* polar orthorhombic Hf<sub>0.5</sub>Zr<sub>0.5</sub>O<sub>2</sub>(111) thin film (space group Pca2_1) with silver (111) top and bottom electrodes shorted together, single-domain ordered-alloy slab with 6 cation planes, face-centered cubic silver strained to match it, abrupt contacts, P = 0 for cubic fluorite, planes indexed in the direction of P: r²SCAN+rVV10 (remark: not checked against measurements; the electrode is strained by up to 6.6%; an electrode reconstructed) average Bader charge of the cations in cation plane 1 2.63 e, average Bader charge of the cations in cation plane 2 2.67 e, average Bader charge of the cations in cation plane 3 2.67 e, average Bader charge of the cations in cation plane 4 2.67 e, average Bader charge of the cations in cation plane 5 2.67 e, average Bader charge of the cations in cation plane 6 2.60 e
* short-circuited TaN(111)/wz-GaN(0001)/TaN(111) heterostructure with each electrode terminated by its N plane, film thickness 8 cation planes, misfit strain taken up by rock-salt TaN, sharp interfaces, no domain walls, P directed away from the interface at plane 1: r²SCAN+rVV10 (remark: not checked against measurements; an electrode reconstructed) average Bader charge of the cations in cation plane 1 1.59 e, average Bader charge of the cations in cation plane 2 1.61 e, average Bader charge of the cations in cation plane 3 1.62 e, average Bader charge of the cations in cation plane 4 1.62 e, average Bader charge of the cations in cation plane 5 1.62 e, average Bader charge of the cations in cation plane 6 1.62 e
* ferroelectric Pca2_1 Hf<sub>0.5</sub>Zr<sub>0.5</sub>O<sub>2</sub>(111) film sandwiched between Ru(0001) electrodes under short-circuit conditions, 6 cation planes thick, ordered alloy, hcp Ru strained to fit the film, abrupt single-domain model, polarization counted from cubic fluorite, with 1/4 O added for each outermost cation at its top interface, polarized away from the top interface, planes counted from the interface that the polarization points away from: r²SCAN+rVV10 (remark: not checked against measurements) average Bader charge of the cations in cation plane 1 2.61 e, average Bader charge of the cations in cation plane 2 2.67 e, average Bader charge of the cations in cation plane 3 2.67 e, average Bader charge of the cations in cation plane 4 2.67 e, average Bader charge of the cations in cation plane 5 2.67 e, average Bader charge of the cations in cation plane 6 2.52 e
* ferroelectric Pca2_1 Hf<sub>0.5</sub>Zr<sub>0.5</sub>O<sub>2</sub>(001) film sandwiched between Mo(110) electrodes under short-circuit conditions, 8 cation planes thick, ordered alloy, bcc Mo strained to fit the film, abrupt single-domain model, polarization counted from cubic fluorite, with W in place of all the outermost cations and 1 O added for each outermost cation at its top interface, polarized away from the top interface, planes counted from the interface that the polarization points away from: r²SCAN+rVV10 (remark: not checked against measurements; the film became distorted at an interface) average Bader charge of the cations in cation plane 1 2.42 e, average Bader charge of the cations in cation plane 2 2.68 e, average Bader charge of the cations in cation plane 3 2.67 e, average Bader charge of the cations in cation plane 4 2.67 e, average Bader charge of the cations in cation plane 5 2.67 e, average Bader charge of the cations in cation plane 6 2.67 e
* tetragonal (P4mm) BaTiO<sub>3</sub>(001) sandwiched between SrO-terminated SrRuO<sub>3</sub>(001) electrodes under short-circuit conditions, 17 cation planes thick, ending in TiO2, cubic perovskite SrRuO3 strained to fit the film, abrupt single-domain model, with Al in place of all the outermost cations at its top interface, polarized toward the top interface, reached by spontaneous reversal from the opposite polarity, planes counted from the interface that the polarization points away from: r²SCAN+rVV10 (remark: not checked against measurements) average Bader charge of the cations in cation plane 1 2.30 e, average Bader charge of the cations in cation plane 2 1.56 e, average Bader charge of the cations in cation plane 3 2.29 e, average Bader charge of the cations in cation plane 4 1.56 e, average Bader charge of the cations in cation plane 5 2.29 e, average Bader charge of the cations in cation plane 6 1.56 e